DFT results

Compound & Space group & System & Theory & Remark & Result \\
\hline
ordered Ga$_{0.5}$Al$_{0.5}$P & #26 & (010) surface, 13.3 Å film & PBEsol & - & average nearest-neighbor distance 2.332 Å; extent of the slab's atomic coordinates along the surface normal 11.54 Å; shortest nearest-neighbor distance 2.265 Å \\
ZrNCl & #166 & freestanding sheet, 2 layers & r²SCAN+D3(BJ) & - & average nearest-neighbor distance 2.337 Å; thickness excluding van der Waals radii 15.45 Å; average interlayer spacing 9.221 Å \\
tetragonal perovskite SrHfO$_{3}$ & - & (100) surface, 11.4 Å film & PBEsol & - & average nearest-neighbor distance 2.109 Å; extent of the slab's atomic coordinates along the surface normal 10.48 Å; shortest nearest-neighbor distance 1.925 Å \\
Se & #55 & - & PBEsol & doubtful: differences from other cells or methods may come from unequal k-meshes, smearings or other settings & average nearest-neighbor distance 2.511 Å; shortest nearest-neighbor distance 2.511 Å \\
ordered CoGe$_{0.5}$Si$_{0.5}$ & #4 & (100) surface, 9.1 Å film & PBE & - & average nearest-neighbor distance 2.339 Å; extent of the slab's atomic coordinates along the surface normal 7.787 Å; shortest nearest-neighbor distance 2.286 Å \\
titanium palladium silicide (TiPdSi$_{2}$) & #26 & (010) surface, 9.5 Å film & PBEsol & - & average nearest-neighbor distance 2.413 Å; extent of the slab's atomic coordinates along the surface normal 8.805 Å; shortest nearest-neighbor distance 2.343 Å \\
rhombohedral LiNbO$_{3}$ & #161 & (11-20) surface, 5.2 Å film & PBE & - & average nearest-neighbor distance 1.879 Å; extent of the slab's atomic coordinates along the surface normal 4.434 Å; shortest nearest-neighbor distance 1.775 Å \\
hafnium telluride (HfTe$_{5}$) & #63 & freestanding sheet, 1 layer & PBE+D3(BJ) & - & average nearest-neighbor distance 2.890 Å; thickness excluding van der Waals radii 5.214 Å; a 3.976 Å; unit cell dimension b 13.56 Å \\
orthorhombic CoTe$_{2}$ & #58 & (001) surface, 7.8 Å film & PBE & - & average nearest-neighbor distance 2.451 Å; extent of the slab's atomic coordinates along the surface normal 5.887 Å; shortest nearest-neighbor distance 2.399 Å \\
VSiC$_{2}$ & #160 & (11-20) surface, 9.3 Å film & PBEsol & - & average nearest-neighbor distance 1.864 Å; extent of the slab's atomic coordinates along the surface normal 7.784 Å; shortest nearest-neighbor distance 1.800 Å \\
lead tin selenide (PbSnSe$_{2}$) & #166 & (11-20) surface, 4.3 Å film & PBE & - & average nearest-neighbor distance 2.790 Å; extent of the slab's atomic coordinates along the surface normal 2.018 Å; shortest nearest-neighbor distance 2.764 Å \\
ordered Sc$_{0.4}$In$_{0.2}$Al$_{0.4}$N & #12 & (100) surface, 17.6 Å film & PBEsol & - & average nearest-neighbor distance 2.056 Å; extent of the slab's atomic coordinates along the surface normal 16.53 Å; shortest nearest-neighbor distance 1.851 Å \\
C14 Laves phase BaMg$_{2}$ & - & (10-10) surface, 11.2 Å film & LDA & - & average nearest-neighbor distance 3.248 Å; extent of the slab's atomic coordinates along the surface normal 9.313 Å; shortest nearest-neighbor distance 3.018 Å \\
NiPt & P-6m2 & (11-20) surface, 5.4 Å film & PBE & - & average nearest-neighbor distance 2.494 Å; extent of the slab's atomic coordinates along the surface normal 4.038 Å; shortest nearest-neighbor distance 2.443 Å \\
Li-Au-Ga compound Li$_{2}$AuGa & #216 & (110) surface, 6.5 Å film & r2SCAN & - & average nearest-neighbor distance 2.580 Å; extent of the slab's atomic coordinates along the surface normal 4.782 Å; shortest nearest-neighbor distance 2.497 Å \\
β-Nb$_{2}$N & - & (11-20) surface, 5.2 Å film & LDA & - & average nearest-neighbor distance 2.060 Å; extent of the slab's atomic coordinates along the surface normal 3.887 Å; shortest nearest-neighbor distance 2.042 Å \\
tantalum niobium nitride (TaNb$_{2}$N$_{3}$) & #38 & (010) surface, 8.8 Å film & PBEsol & - & average nearest-neighbor distance 2.141 Å; extent of the slab's atomic coordinates along the surface normal 7.182 Å; shortest nearest-neighbor distance 2.037 Å \\
Ga2TeSe & R3m & sheet, 1 layer & PBE+D3(BJ) & - & average nearest-neighbor distance 2.514 Å; thickness excluding van der Waals radii 4.907 Å; a 3.931 Å \\
W2MoS3Se3 & Cm & sheet, 1 layer & PBE+D3(BJ) & - & average nearest-neighbor distance 2.446 Å; thickness excluding van der Waals radii 3.491 Å; a 3.219 Å; unit cell dimension b 16.69 Å \\
MnP-type NiSi & Pnma & (100) surface, 10.2 Å film & PBEsol & - & average nearest-neighbor distance 2.262 Å; extent of the slab's atomic coordinates along the surface normal 9.265 Å; shortest nearest-neighbor distance 2.222 Å \\
Zr-Ga compound ZrGa$_{3}$ & #139 & (100) surface, 9.7 Å film & PBEsol & - & average nearest-neighbor distance 2.729 Å; extent of the slab's atomic coordinates along the surface normal 7.952 Å; shortest nearest-neighbor distance 2.692 Å \\
CdI2-type PtO$_{2}$ & - & freestanding sheet, 4 layers & r²SCAN+D3(BJ) & - & average nearest-neighbor distance 2.034 Å; thickness excluding van der Waals radii 14.22 Å; average interlayer spacing 4.114 Å \\
Pt$_{3}$Te$_{2}$SSe$_{3}$ & - & freestanding sheet & PBEsol & - & average nearest-neighbor distance 2.485 Å; thickness excluding van der Waals radii 2.738 Å; a 6.504 Å; mean interatomic distance between sulfur and its 3 nearest neighbouring atoms 2.381 Å; mean interatomic distance between tellurium and its 3 nearest neighbouring atoms 2.633 Å \\
Cd5S4Se & R3m & (11-20) surface, 4.2 Å film & PBE & - & average nearest-neighbor distance 2.496 Å; extent of the slab's atomic coordinates along the surface normal 2.817 Å; shortest nearest-neighbor distance 2.481 Å \\
KCl & - & (110) film, about 11 Å thick, with Ag for the outermost K & PBE & - & average nearest-neighbor distance 2.860 Å; thickness excluding van der Waals radii 8.513 Å; shortest interatomic distance between a substituted site and the remainder of the film 2.618 Å \\
Si-II & - & (001) surface, 5.3 Å film & LDA & - & average nearest-neighbor distance 2.379 Å; extent of the slab's atomic coordinates along the surface normal 3.146 Å; shortest nearest-neighbor distance 2.379 Å \\
indium telluride (InTe) & #194 & (10-10) surface, 11.2 Å film & PBE & - & average nearest-neighbor distance 3.069 Å; extent of the slab's atomic coordinates along the surface normal 9.853 Å; shortest nearest-neighbor distance 3.037 Å \\
barium mercury oxide (BaHgO$_{2}$) & #166 & (11-20) surface, 6.3 Å film & PBE & - & average nearest-neighbor distance 2.145 Å; extent of the slab's atomic coordinates along the surface normal 3.951 Å; shortest nearest-neighbor distance 1.989 Å \\
ordered AlP$_{0.25}$As$_{0.75}$ & #8 & (010) surface, 6.0 Å film & r2SCAN & - & average nearest-neighbor distance 2.387 Å; extent of the slab's atomic coordinates along the surface normal 4.415 Å; shortest nearest-neighbor distance 2.300 Å \\
yttrium aluminum silicide (Y$_{2}$AlSi$_{2}$) & #71 & (100) surface, 6.1 Å film & PBE & - & average nearest-neighbor distance 2.699 Å; extent of the slab's atomic coordinates along the surface normal 4.170 Å; shortest nearest-neighbor distance 2.432 Å \\
L11 NiCu & R-3m & (10-10) surface, 3.6 Å film & PBEsol & - & average nearest-neighbor distance 2.383 Å; extent of the slab's atomic coordinates along the surface normal 2.498 Å; shortest nearest-neighbor distance 2.318 Å \\
LaOBiS$_{2}$ & #129 & freestanding sheet, 1 layer & PBE+D3(BJ) & - & average nearest-neighbor distance 2.511 Å; thickness excluding van der Waals radii 10.93 Å; a 4.011 Å \\